SrLa2SnO6 in R3, same cell size and shape as CaLa2SnO6 | DFT (PBEsol) | total (electronic + ionic) dielectric constant: 17.6
K2GaH5 in P4/mmm | r2SCAN meta-GGA | total (electronic + ionic) dielectric constant: 23.2